First-principles data

According to harmonic transition-state theory on optB88-vdW//rev-vdW-DF2, loss of a C atom from CH3C* to the Si-terminated TaSi2(10-12) surface, leaving CH3* + C* (remark: the same calculation in rev-vdW-DF2 missed its lab check on barriers; the surface itself rearranges) has a log10 of the forward rate coefficient in s⁻¹ at 200 °C of -7.2, a log10 of the forward rate coefficient in s⁻¹ at 300 °C of -3.6, a log10 of the forward rate coefficient in s⁻¹ at 400 °C of -1.0 and a log10 of the reverse reaction rate per site in s⁻¹ at unit coverages and 300 °C of 0.6.

At the DFT-r2SCAN level, a Ga atom (bonded to 4 O; 4.00 Å from the defect) at an O vacancy holding two H (charge 0; as two H on metals; the missing O was bonded to 2 In and 1 Zn; nearest metals In at 2.0 Å, Zn at 2.1 Å, In at 2.1 Å, Zn at 3.6 Å and Zn at 3.6 Å) in InGaZnO4 (amorphous, low density, 5.53 g/cm³) (remark: not checked against measurements; a learned potential made the glass; with the core hole its sign may differ) shows an initial-state Ga 1s core-level shift (CLS) from the mean Ga binding energy in the defect-free film of -0.44 eV and an initial-state Ga 1s core-level binding energy shift relative to the same atom in the defect-free structure of 0.04 eV.

According to ωB97M-V//ωB97X-D3(BJ), gaseous NiMe (name: methylnickel) (remark: a ground state's spin is unsure) has a Ni 4s character of the excess-electron orbital in the relaxed anion of 44 %, a C 2p character of the excess-electron orbital in the relaxed anion of 14 %, a C 2s character of the excess-electron orbital in the relaxed anion of 5 %, a Ni 3d character of the excess-electron orbital in the relaxed anion of 5 %, a contribution from outside the free atoms' occupied shells to the extra electron's orbital in the optimised anion of 31 % and an excess-electron orbital RMS radius (optimised anion) of 2.7 Å.

At the r2SCAN+rVV10//rev-vdW-DF2 level, C2 adsorbed on Mo(110) precovered with 14.3 O per nm² (1.12 nm² cell) (remark: the same calculation in rev-vdW-DF2 missed its lab check on clean surfaces; the surface itself rearranges; the layer rearranges into a higher form than its reference, and a lower one may exist; an adsorbed atom has sunk below the surface; the search may have missed a lower arrangement of the layer) shows a ΔE_f [CH4(g)/H2(g) reference] of 5.25 eV and a change in adsorbate binding energy from the clean surface (positive = weakened, negative = strengthened) of 3.48 eV.

At the LDA on r2SCAN+rVV10 geometries level, an unsupported 8-cation-layer (101) slab cleaved from ferroelectric o-ZrO2 (Pca21) (P_s along c, 1 × (F⁻ adsorbed on the + face, F replacing O on the − face) per cell of area 37 Å²) (remark: not checked against measurements) shows an E_surf (mean of both faces, relative to the crystal and free HF and H2O at 0 K) of 1.15 J/m², an energy above the monoclinic bulk (space group P21/c), with HF and H2O referenced to the free molecules at 0 K of 373.6 meV per cation, a polymorph energy of the bulk from which the slab was cut, measured from the monoclinic (P21/c) bulk of 40.1 meV per cation, a reaction energy per pair of surface charges added to the bare film, consuming HF and releasing H2O (negative = favorable) of -4.028 eV and a vacuum level step across the film (positive-polarization side minus negative-polarization side) of -0.65 eV.

At the DFT-r2SCAN level, Sn_Ga+H near the a-SiO2/a-InGaZnO4 interface (model 2) (2.5 Å from interface 1 on the amorphous InGaZnO4 side) (remark: one site in one model; includes a wider rearrangement of the stack; not checked against measurements) shows a binding energy versus interstitial H 5.0 Å into amorphous InGaZnO4, positive if bound, p-type limit with E_F at the a-InGaZnO4 VBM of -0.18 eV, a binding energy (positive if bound) relative to interstitial H 5.0 Å into the amorphous InGaZnO4, Fermi level at mid-gap of amorphous InGaZnO4 of -0.18 eV and an energy to release H to an interstitial site 5.0 Å into amorphous InGaZnO4, Fermi level at the CBM of amorphous InGaZnO4 of -0.18 eV.

According to ωB97M-V//r2SCAN+rVV10, the etch step (*Ge)(*GeH)(*Si)SiH + H2O2(g) → (*Ge)(*Si)SiH(OH) + *GeH(OH) (H2O2 breaking the Si-Ge dimer bond) on Si0.5Ge0.5(100)-(2×1), with one H on each dimer atom (at a site where one Si atom starts bonded to H at 1.49, Si at 2.36, Ge at 2.40, Ge at 2.45 Å, 1.22 nm² cell) (remark: not checked against measurements; one random arrangement of the alloy) has an initial-state adsorption energy E_ads (negative values indicate binding) of -0.27 eV and an E(product) − E(separated reactants) of -4.74 eV.

At the r2SCAN-D4//rev-vdW-DF2 level, solid C2H8ClNOSi (SMILES C[N+]1(C)O[SiH2-]1Cl) (P-1 phase, molecular solid, 2 formula units in each primitive cell) (remark: the same calculation in rev-vdW-DF2 missed its lab check on differences between like compounds; melting and decomposition are ignored; the molecule's bonding changes as it leaves the crystal) shows a log10 VP (Pa, -50 °C) of 1.4, a log10 VP (Pa, 0 °C) of 3.9, a log10 VP (Pa, 25 °C) of 4.8, a log10 VP (Pa, 50 °C) of 5.6 and a solid–vapour equilibrium temperature at 1 Torr of 236 K.

According to transition-state theory on RPBE//r2SCAN+rVV10, the reaction O-H* + O-WCl4* → (O)2WCl3* + HCl (later ligand exchange; following O-H* + WCl5 → O-WCl4* + HCl; the grafted W is bonded to one O and one OH of the surface) on amorphous SiO2 surface with an OH density of 4.1 nm⁻² (1.45 nm² supercell) (remark: r2SCAN+rVV10 missed its lab check on barriers; a higher saddle may lie on the way; a lower path may exist; one patch of a glass that a learned potential made; the products lie above the transition state) has a log10[k(100 °C)/s⁻¹] of 6.4, a log10[k(200 °C)/s⁻¹] of 7.7, a log10[k(300 °C)/s⁻¹] of 8.5 and a log10[k(400 °C)/s⁻¹] of 9.1.

At the transition-state theory on r2SCAN+rVV10 level, one Ne atom in amorphous SiOC (9 at.% C, no H, modeled as Si42C10O64) (diffusion bottleneck of a single cell, in an Si14C1O13 ring, centered 2.97 Å from the closest atom of the guest-free glass, closest contact d(Ne–O) = 2.97 Å) (remark: not checked against measurements; the glass is a bond-switching model; the top is approximate, as no saddle converged; uncertain by an order of magnitude or more; a real film may be far more permeable) shows a decadic logarithm of the gas permeability coefficient in mol·m⁻¹·s⁻¹·Pa⁻¹ for that cell at infinite dilution and 25 °C of -11.4, a decadic logarithm of the gas permeability coefficient in mol·m⁻¹·s⁻¹·Pa⁻¹ for that cell at infinite dilution and 200 °C of -11.8, a decadic logarithm of the gas permeability coefficient in mol·m⁻¹·s⁻¹·Pa⁻¹ for that cell at infinite dilution and 400 °C of -12.0 and a decadic logarithm of the gas permeability coefficient in mol·m⁻¹·s⁻¹·Pa⁻¹ for that cell at infinite dilution and 900 °C of -12.1.

At the HSE06-D3(BJ)//r2SCAN+rVV10 level, tricarbonyl(trimethylenemethane)ruthenium adsorbed on a full inhibitor layer of butyltrihydroxysilane (bound by Si(nBu)(OH)3 + NH2* → SiC4H11O3* + NH3; 3.4 per nm²), less one molecule per cell, on amorphous Si3N4 surface with 4.3 NH2 nm⁻² and 4.3 NH nm⁻² (surface cell area 1.16 nm²) (remark: not checked against measurements; one patch of a glass that a learned potential made; the reference layer relaxed to a lower form; the slab has a lower form) shows a molecular E_ads, negative for exothermic adsorption of -0.70 eV.

According to PBE0-D3(BJ)//ωB97X-D3(BJ), the reactant complex of the gas-phase abstraction Ni(dmap)2 + H → Ni(CH3N(CH3)CH2CH(CH2)O)(dmap) + H2 (doublet; dmap: 1-dimethylamino-2-propoxide) (remark: not checked against measurements) has a ΔH_298 with respect to the isolated reactants of -78.8 kJ/mol.